{"compound": "SnPt5", "space_group": "Cmmm", "method": "r2SCAN", "density of states N(E) averaged over approximately EF ± 0.2 eV [states/eV per atom]": 0.831}
{"compound": "(10-10)-oriented Ni3LaSi2 surface", "space_group": "P6_3/mmc", "system": "6.8 Å thick film", "method": "r2SCAN", "density of states N(E) averaged over approximately EF ± 0.2 eV [states/eV per atom]": 0.575}
{"compound": "(001)-oriented Rh8Nb surface", "space_group": "I4/mmm", "system": "5.7 Å thick film", "method": "r²SCAN+rVV10", "density of states N(E) averaged over approximately EF ± 0.2 eV [states/eV per atom]": 1.554}
{"compound": "(11-20)-oriented RuCrMo2N4 surface", "space_group": "P3m1", "system": "5.6 Å thick film", "method": "PBEsol", "density of states N(E) averaged over approximately EF ± 0.2 eV [states/eV per atom]": 0.630}
{"compound": "Hf5Zn3", "space_group": "P4/mmm", "method": "r2SCAN", "density of states N(E) averaged over approximately EF ± 0.2 eV [states/eV per atom]": 0.582}
{"compound": "BaCu2Si", "space_group": "P63/mmc", "system": "(10-10) surface, 3.6 Å film", "method": "r²SCAN+SOC", "remark": "doubtful", "density of states N(E) averaged over approximately EF ± 0.2 eV [states/eV per atom]": 0.365}
{"compound": "AgNiMg2", "space_group": "Fm-3m", "method": "HSE06", "density of states N(E) averaged over approximately EF ± 0.2 eV [states/eV per atom]": 0.333, "mean magnitude of the group velocity on the Fermi surface [10⁵ m/s]": 10.64}
{"compound": "Al2Au2Zr", "system": "film with its surfaces parallel to the (100) planes, roughly 8 Å in thickness, outermost Al sites occupied by Sn", "method": "rMS-RPBEl", "density of states N(E) averaged over approximately EF ± 0.2 eV [states/eV per atom]": 0.521}
{"compound": "(10-10)-oriented Sn3NiRh2La3 surface", "space_group": "P-62m", "system": "6.5 Å thick film", "method": "PBEsol", "density of states N(E) averaged over approximately EF ± 0.2 eV [states/eV per atom]": 0.624}
{"compound": "(100)-oriented Al5Ni3Ru2 surface", "space_group": "Cmmm", "system": "4.1 Å thick film", "method": "HSE06", "density of states N(E) averaged over approximately EF ± 0.2 eV [states/eV per atom]": 0.532}
{"compound": "(110)-oriented MoW2Nb surface", "space_group": "F-43m", "system": "9.0 Å thick film", "method": "r2SCAN", "remark": "doubtful", "density of states N(E) averaged over approximately EF ± 0.2 eV [states/eV per atom]": 0.638}
{"compound": "(10-11)-oriented Ni6Fe surface", "space_group": "R-3", "system": "4.1 Å thick film", "method": "PBEsol", "density of states N(E) averaged over approximately EF ± 0.2 eV [states/eV per atom]": 1.422, "highest spin moment of any atom [μB]": 2.837}
{"compound": "(110)-oriented CuCo3 surface", "space_group": "P4/mmm", "system": "5.2 Å thick film", "method": "HSE06", "remark": "doubtful: the cells may be in different spin or electronic states, so their differences needn't come from the stated change", "density of states N(E) averaged over approximately EF ± 0.2 eV [states/eV per atom]": 0.274, "degree of spin polarisation around EF [%]": -4.88, "highest spin moment of any atom [μB]": 2.107}
{"compound": "(100)-oriented ordered Zr0.5Ti0.5Si2 surface", "space_group": "Pmma", "system": "3.6 Å thick film", "method": "r2SCAN", "remark": "doubtful", "density of states N(E) averaged over approximately EF ± 0.2 eV [states/eV per atom]": 0.527}
{"compound": "SnAg4Au", "system": "film with its surfaces parallel to the (010) planes, ~9 Å thick, indexed on the ordered crystal's axes, outermost Sn replaced by Sb", "method": "PBEsol", "remark": "doubtful", "density of states N(E) averaged over approximately EF ± 0.2 eV [states/eV per atom]": 0.375}
{"compound": "(100)-oriented Ni8Pt surface", "space_group": "I4/mmm", "system": "15.0 Å thick film", "method": "r2SCAN", "density of states N(E) averaged over approximately EF ± 0.2 eV [states/eV per atom]": 1.149, "degree of spin polarisation around EF [%]": -74.10, "highest spin moment of any atom [μB]": 0.964}